Computed values

Task: estimate the rev-vdW-DF2 result for the atomic C adsorbate on the Pd(100) slab (1.6 C atoms/nm², most stable site).
Answer: frozen-host frequency of the lowest-lying of the three vibrational modes of the carbon atom 393 cm-1, median of the three carbon vibration frequencies in the rigid-lattice approximation 531 cm-1 and highest of the three vibrational frequencies of C (host atoms fixed) 533 cm-1

Task: estimate the DFT-PBEsol result for polar o-Hf₀.₅Zr₀.₅O₂ with 12.5% of the cations replaced by C (stress-free, one quasi-random Hf14Zr14C4O64 cell, single domain, axis 1 the long one and 3 along the polarization as counted from fluorite) (remark: not checked against measurements; functionals disagree widely).
Answer: effective thin-film piezoelectric constant d33,f, clamped in plane, along c -2.75 pm/V

Q: What does CCSD(T)//PBE0-D3(BJ) give for the gas-phase reaction InCl2(acac) → InCl2 + acac (acac: acetylacetonato) (remark: not checked against measurements)?
A: The bond dissociation energy at 298 K (as an enthalpy) is 365.4 kJ/mol.

Task: estimate the PBEsol at r2SCAN's lattice result for interstitial Si in β-Si₃N₄ in #176 (charge +3, Cs symmetry, local vibrational mode: the highest of 2 found about its light atoms, mostly of atoms other than the defect's Si, in a phonon gap) (remark: its lab check passed, but had no case like this; further local modes may be missing; may lie within the host's longitudinal optical band).
Answer: harmonic wavenumber ν̃ 772 cm-1

Task: estimate the ωB97M-V without VV10//ωB97X-D3(BJ) result for gaseous Sb(NH2) (name: amidoantimony) (remark: a ground state's spin is unsure).
Answer: total dipole moment 1.01 D

Q: What does DFT (r2SCAN) give for an O atom (bonded to 3 In; 3.16 Å from the defect) at interstitial H (charge -1; as a hydroxyl; nearest metals In at 2.5 Å, In at 2.7 Å, Zn at 2.8 Å, Zn at 2.8 Å and In at 2.9 Å) in amorphous In-Ga-Zn-O (In:Ga:Zn = 2:1:1) (remark: not checked against measurements; a learned potential made the glass; the structure isn't a minimum in HSE06; metals trap two of the electrons, and in HSE06 such forms are almost never as stable as charge +1; includes a lasting rearrangement of the glass; without the cell's charged background, about 0.2 eV higher per unit of positive charge; with the core hole its sign may differ)?
A: The initial-state contribution to the O 1s binding energy shift from the average over O atoms in the defect-free film is -0.28 eV and the O 1s binding energy shift without final-state effects, relative to the same atom in the absence of the defect is -0.01 eV.

Task: estimate the PBEsol ΔSCF on r2SCAN+rVV10 geometries result for an F atom (bonded to Al of the surface) of reacted CF2 (split into CF (on Al) and F (on Al)) on pristine Al(111) (coverage 0.91 per nm²) (remark: its lab check passed, but had no case like this; other products may be lower).
Answer: binding energy of the F 1s photoemission line (zero at the Fermi level, calibrated using one measured line) 683.89 eV

Q: What does ωB97M-V/SMD//B3LYP-D4 give for the aqueous cleavage of the In-As bond of In(OH)2(H2O)-AsH2 (a cluster model of InAs) by OH⁻ (3 further explicit waters, etchant at 1 mol/L, hydrolysis) (remark: this method missed its lab check; includes the metal's uptake of water; the metal may hold too few waters)?
A: The reactant complex (RC) electronic energy relative to infinitely separated reactants is -117.1 kJ/mol, the electronic energy of the intermediate relative to the separated reactants (with the bond broken and no new group other than water on the metal) is -18.2 kJ/mol, the electronic energy of TS2 (H transfer) relative to the separated reactants is 5.4 kJ/mol and the electronic energy ΔE of the product complex referenced to the free reactants is -52.6 kJ/mol.

Task: estimate the HISS result for defect complex of an oxygen vacancy and an added nitrogen atom near the a-Al₂O₃/a-InGaZnO₄ heterointerface (1.4 Å into the amorphous Al2O3 from interface 2) (remark: one site in one model; includes a wider rearrangement of the stack; the same calculation in HSE06 missed its lab check).
Answer: Fermi level above the amorphous InGaZnO₄ VBM at which charge states +3 and 0 have equal formation energy 1.71 eV

Task: estimate the PBEsol on rescaled r2SCAN geometries result for a freestanding 0.62-nm-thick (111)-oriented thin film of NiSi₂ in #225 (6 atomic layers, both faces Si-terminated and cut 0.78 Å above the next Ni layer) (remark: not checked against measurements).
Answer: energy per atom relative to the bulk crystal at 0 K 0.331 eV/atom and excess energy per unit nominal surface area at 0 K 1.26 J/m2

Task: estimate the PBE0-D3(BJ) result for gaseous Zn(NMe2).
Answer: interatomic distance between the central zinc atom and the nitrogen atom of the ligand 1.901 Å, intrinsic atomic orbital partial charge on the central zinc 0.63 e and q(Zn) of the central atom from Bader analysis 0.44 e

Q: What does DD-PBE0 on HSE06 geometries give for interstitial Ga in monoclinic Ga₂O₃ (charge +2, spin 1/2, about Cs symmetry, nucleus: O with 3 Ga at 1.80 to 1.92 Å, 5.07 Å from the atom with the most spin, mean of 2 alike) (remark: this charge is never the stable one)?
A: The ¹⁷O Fermi contact term is -3.73 MHz, the ¹⁷O anisotropic hfi parameter (A∥ − a)/2 is -0.42 MHz, the e²qQ/h for ¹⁷O is 6.72 MHz and the site spin magnetisation (Voronoi-cell integration) is 0.002 electrons.

Q: What does DFT (LDA) give for a superlattice of alternating rutile TiO₂ and SiO₂ layers in the (110) orientation (2 and 2 cation planes in turn, stress-free, space group Pma2, the ideal rutile cell's axes a ≤ b) (remark: not checked against measurements; functionals disagree on whether it's polar; the cell is polar, so this may be a frozen ferroelectric's response; its symmetry isn't settled; undoped rutile TiO2 comes out much too soft)?
A: The P_ion (formal charges) is 1.0 μC/cm².

Q: What does r2SCAN molecular dynamics give for one impact of a neutral 36 eV Ar atom on C(0001) (graphite) (incident along the normal, on a line that passes 0.08 Å from C at the top and 1.36 Å from C at the top, slab at 0 K, depths below the host's highest atom, negative above it) (remark: one trajectory, not a mean)?
A: The depth of the projectile at t = 65.7 fs is -0.58 Å, the depth of the projectile at t = 78.4 fs is -1.21 Å, the depth of the projectile at t = 88 fs is -1.84 Å and the depth of the projectile at t = 97.8 fs is -2.49 Å.

Q: What does optB88-vdW//r2SCAN+rVV10 give for the reaction HfCp2Me2 → Hf(C5H5)2Me* + Me* (HfCp2Me2 = bis(cyclopentadienyl)dimethylhafnium) at a full inhibitor layer of bis(dimethylamino)dimethylsilane (bound by SiMe2(NMe2)2 → SiC4H12N* + C2H6N*; 1.3 per nm²) on bare W(110) surface (1.48 nm² cell) (remark: not checked against measurements; the inhibitors move aside, over an unknown barrier)?
A: The adsorbed-product state energy with respect to the isolated reactants is 0.81 eV.

Q: What does PBEsol on r2SCAN+rVV10 geometries give for perovskite SrTiO3 with 4 Ca for Sr in 8 formula units (one quasi-random cell, (001) film clamped to the lattice of SrMoO3, space group Pm, pseudocubic axes a ≤ b) (remark: not checked against measurements; for one orientation of the dopants)?
A: The avg. Ti Born effective charge (BEC, aa component) is 5.40 e, the mean Born effective charge Z*bb of Ti is 5.87 e, the mean titanium Born dynamical charge along c is 6.66 e, the avg. O Born effective charge (BEC, aa component) is -2.66 e, the mean Born effective charge Z*bb of O is -2.82 e and the mean oxygen Born dynamical charge along c is -3.05 e.

Task: estimate the transition-state theory on r2SCAN+rVV10 result for the reaction [C2H5O]* + HfCl4 → Cl* + [C2H5O]HfCl3* at a full inhibitor layer of ethanol (bound by EtOH + OH* → C2H5O* + H2O; 4.5 per nm²) on hydroxylated monoclinic ZrO2(-111), with 4.5 bridging OH per nm² (1.33 nm² cell, gas at 10 Pa) (remark: not checked against measurements; from a constrained structure, not a true saddle; in the adsorbed product the ligand only bridges to the surface; other bonds change too; with estimated vibrations).
Answer: lg(k_rev/s⁻¹), T = 250 °C -6.5

Q: What does ωB97M-V//ωB97X-D3(BJ) give for the gas-phase protolysis SiHCl3 + (CH3)2NNH2 → SiCl3NHN(CH3)2 + H2 (remark: this method missed its lab check on activation energies)?
A: The activation enthalpy at 298 K relative to the separated reactants on the singlet surface is 146.2 kJ/mol.

Task: estimate the optB88-vdW result for HBr on clean C54-TiSi₂(001) (coverage 0.64 per nm², intact) (remark: not checked against measurements; the thin slab distorts; the surface is metastable, as it has a lower form; at best metastable, as a reacted form is lower in r2SCAN+rVV10).
Answer: ΔE_ads (negative means binding) -0.60 eV

Task: estimate the DFT (LDA) result for zinc blende Al0.67Sc0.33N with P on 8.33% of the anion sites (stress-free, one quasi-random Al32Sc16P4N44 cell) (remark: not checked against measurements).
Answer: lattice parameter a 4.573 Å

Task: estimate the DFT (r2SCAN) result for an In atom (bonded to 5 O; to 6 O without the defect; 2.61 Å from the defect) at an O vacancy (charge +2; the missing O was bonded to 3 In; nearest metals In at 1.9 Å, In at 2.1 Å, In at 2.6 Å, Zn at 2.9 Å and Zn at 3.3 Å) in amorphous In-Zn oxide (In:Zn = 1:1) (remark: not checked against measurements; a learned potential made the glass; without the cell's charged background, about 0.2 eV higher per unit of positive charge; with the core hole its sign may differ).
Answer: initial-state contribution to the In 1s binding energy shift from the average over In atoms in the defect-free film 0.01 eV and In 1s binding energy shift without final-state effects, relative to the same atom in the absence of the defect 0.12 eV

Task: estimate the ωB97M-V//PBE0-D3(BJ) result for the gas-phase reaction Pd(allyl)(hfac) → Pd(hfac) + allyl (hfac: hexafluoroacetylacetonato) (remark: not checked against measurements; unsure, as CCSD(T) disagrees).
Answer: bond dissociation energy at 298 K (as an enthalpy) 277.7 kJ/mol, G(products) − G(reactants) at 298 K and 1 bar 219 kJ/mol, G(products) − G(reactants) at 500 K and 1 bar 178 kJ/mol and G(products) − G(reactants) at 700 K and 1 bar 137 kJ/mol

Q: What does DFT (r2SCAN) give for a Ga atom (bonded to 4 O at 1.80 to 1.92 Å) in amorphous InGaZnO4 (cooled at 3 K/ps) (defect-free, quenched sample 1) (remark: such values missed their lab check; a learned potential made the glass)?
A: The C_Q (e²qQ/h) of ⁷¹Ga is 19.7 MHz and the asymmetry ηQ of the quadrupole coupling tensor is 0.58.

Task: estimate the PBEsol ΔSCF on r2SCAN+rVV10 geometries result for a surface Hf atom (bonded to 6 O, and to O of the adsorbate; 1.8 Å below the adsorbate-free surface's top heavy atom) beside intact adsorbed EtCOOH on hydroxylated monoclinic HfO₂(1̄11) surface (2.3 terminal OH/nm², 2.3 bridging OH/nm²) (coverage 0.76 per nm²) (remark: its lab check passed, but had no case like this; at best metastable, as a reacted form is lower; less sure for a transition metal in a compound).
Answer: hafnium 4f7/2 core-electron binding energy shift (ΔCEBE) from the same level in the substrate 0.19 eV